Ta<sub>3</sub>AsP<sub>2</sub>(11-20) surface (space group #187), 8.3 Å film
functional: r²SCAN
surface energy: 2.48 J/m²

Ca<sub>5</sub>InGa<sub>2</sub> (space group #69), neutral indium antisite on the calcium site (14-fold site), 32-atom cell
functional: HSE
density of states within about 0.4 eV of the Fermi level: 0.509 states/eV per atom

CsTlBr<sub>2</sub> (space group #166), neutral interstitial thallium, 28-atom cell, from the pure elements
functional: r²SCAN+rVV10
remark: doubtful: it includes the strain energy of another functional's geometry
defect formation energy: 1.40 eV

Fe<sub>9</sub>CoPt<sub>2</sub> (space group #123), zinc substituting for iron (site 1 of 4), 1 in 18
functional: r²SCAN
substitution energy: 0.10 eV

PdZn<sub>5</sub>(10-10) surface (space group #189), 16.3 Å film
functional: r²SCAN
mean distance to the nearest neighbour: 2.627 Å
distance between the film's outermost nuclei: 14.75 Å
shortest distance between two atoms: 2.571 Å

NbW<sub>2</sub>Mo<sub>2</sub>S<sub>10</sub>, neutral sulfur vacancy (next to 2 Mo and 1 Nb) in a sheet, 30-atom cell
functional: HSE
calculated widest gap near the Fermi level: 0.914 eV
calculated gap between filled and empty levels: 0.000 eV

La<sub>3</sub>Cu<sub>4</sub>P<sub>4</sub> (space group #71), neutral copper vacancy (4-fold site), 33-atom cell
functional: r²SCAN+D3(BJ)-ATM
density of states within about 0.4 eV of the Fermi level: 0.369 states/eV per atom

InGaF6 (space group R-3)
functional: r²SCAN
energy of formation: -2.86 eV per atom

IrPd<sub>2</sub>Te<sub>6</sub>(10-10) surface (space group #162), 18.5 Å film
functional: HSE
calculated band gap: 0.00 eV

AuIn<sub>2</sub> (space group #225), arsenic substituting for gold, 1 in 8
functional: r²SCAN+D3(BJ)-ATM
density of states within about 0.4 eV of the Fermi level: 0.319 states/eV per atom

hcp Er(0001) surface, 8.6 Å film
functional: MACE-MPA-0 (machine-learned potential)
surface energy: 0.06 J/m²

NiAs-type CoSb(11-20) surface, 7.6 Å film
functional: HISS
density of states within about 0.4 eV of the Fermi level: 0.400 states/eV per atom